Q: What does r²SCAN+rVV10 give for Sr5Nb4O15 (P-3c1)?
A: The bulk modulus is 136 GPa.

Q: What does the study of a defect (r²SCAN+rVV10, against HSE06's band edges) give for Co on the Ga site in Ga3AsTe2Se (Cm)?
A: The defect's formation energy in mid-gap, under the growth that favours it is 0.94 eV.

Q: What does DFT (LDA) give for MoRu3 (P-6m2)?
A: The density is 12.21 g/cm³, the energy above competing phases is 103 meV/atom and the states at Fermi level is 0.96 per eV per atom.

Task: estimate the DFT-HSE06 result for ScGaO3 (P63cm).
Answer: least vertical distance from the electrons' band to the next, near its edge, in HSE06, up to 5 eV 0.92 eV

Task: estimate the DD-r²SCANH result for ordered K0.25Na0.75Li3SiO4 (I4/m).
Answer: excess of the least direct gap over the band gap by DD-r2SCANH 0.11 eV

Q: What does DFT-r2SCAN give for Ba2CuO2Br (R-3m)?
A: The density is 4.77 g/cm³, the energy above competing phases is -33 meV/atom and the cohesive energy is 4.76 eV/atom.

Task: estimate the DFT-r2SCAN result for the Zn interstitial in Zr5N2 (C2/c).
Answer: binding energy of one added Zn atom -1.63 eV, voltage for one added Zn atom -0.81 V, volume that one added Zn atom takes up 16.0 Å³ and change of the cell's net moment with one Zn atom added 0.00 μB

Q: What does DFT-r2SCAN give for a neutral Li vacancy defect in LiAg4Sb (Cmmm) (Li-rich)?
A: The formation energy is 1.37 eV.

Q: What does DFT-r2SCAN give for Lu7Y8CuO16(O2)8 (P1)?
A: The net magnetic moment is 0.00 μB per atom.

Q: What does r²SCAN+rVV10 give for AgCTeO3F3 (R-3)?
A: The net magnetic moment is 0.00 μB per atom.

Task: estimate the r²SCAN+rVV10 result for Mg3CdO4 (P-43m).
Answer: formation energy -2.43 eV per atom

Task: estimate the a hydrogen-like model (on r²SCAN+rVV10's band mass) result for the H interstitial in half-Heusler lithium zinc nitride (remark: a hydrogen-like estimate).
Answer: defect's deepest level by HSE06, from the nearer band edge 0.01 eV and interstitial hydrogen's donor level below the conduction-band bottom, by HSE06 0.01 eV

Q: What does DFT-r2SCAN give for Sc48C24N (P-31m) (no spin)?
A: The volume is 17.6 Å³ per atom.

Q: What does r²SCAN+rVV10 give for PbAc4Se3 (I4/mmm)?
A: The density is 8.34 g/cm³, the energy above competing phases is -1 meV/atom, the cohesive energy is 5.17 eV/atom and the states at Fermi level is 0.37 per eV per atom.

Task: estimate the DFT-r2SCAN result for Lu16Bi15NbO48 (P1).
Answer: density 9.32 g/cm³, energy above competing phases 93 meV/atom and cohesive energy 5.63 eV/atom

Task: estimate the DFT-r2SCAN result for Er3S4 (Cmmm).
Answer: shear modulus 49 GPa and Young's modulus 120 GPa

Task: estimate the DFT-r2SCAN result for MgB2C2 (Pnnm).
Answer: formation energy -0.22 eV per atom

Q: What does DFT-r2SCAN give for CuAu-type In0.5Ga0.5As?
A: The volume is 25.5 Å³ per atom.

Task: estimate the DD-r²SCANH with spin-orbit coupling result for PtIn6Ga2O8 (Fm-3m).
Answer: excess of the least direct gap over the band gap by DD-r2SCANH 0.04 eV

Q: What does DFT-r2SCAN give for the (110) surface of Cd2Sb2O7 (Imma)?
A: The surface energy is 1.27 J/m².

Q: What does DFT-r2SCAN give for Ag3TaS4 (P-43m)?
A: The density is 4.67 g/cm³, the energy above competing phases is -20 meV/atom and the cohesive energy is 4.12 eV/atom.

Q: What does r²SCAN+rVV10 give for CoSn2 (I4/mcm)?
A: The largest atomic moment is 0.55 μB, the magnetisation is 0.00 T, the size of the spin polarisation at Fermi level is 0.00 % and the lead of parallel spins over the best other order is -15 meV per magnetic atom.

Task: estimate the HSE06+D3 result for In4Sb2S9 (P21/m).
Answer: calculated band gap 2.20 eV

Q: What does DFT-r2SCAN give for the (110) SrRh4Ge6 surface (I-42m)?
A: The adsorption energy of whole H2O in r2SCAN is -0.73 eV.